DFT results

We ran HSE06 hybrid DFT on substitutional Si on the Zr site next to substitutional Si on the Zr site in m-ZrO₂ (charge -1, spin 1/2, about C1 symmetry, nucleus: Zr with 7 O at 2.07 to 2.26 Å, 3.37 Å from the atom with the most spin) (remark: hardly checked against measurements for such a metal; this charge is never the stable one; much of the isotropic part may be the PAW potential's error; the isotropic part is numerically unsure by about 3 MHz; the orbital term is left out, and may be large; the isotropic part lacks core polarization) and found that its ⁹¹Zr principal hyperfine coupling constant of smallest magnitude is 9.63 MHz, its A(⁹¹Zr) principal value (middle in magnitude) is 22.8 MHz and its largest-magnitude principal value of the ⁹¹Zr hyperfine tensor is 25.8 MHz.